Task: estimate the HSE06 hybrid DFT result for Mn on Mo's site beside an adatom of H in free-standing monolayer 2H-MoSe2 (remark: the same atoms are lower as another defect; not checked against measurements).
Answer: pairing energy (> 0 is attractive) for neutral defects 1.48 eV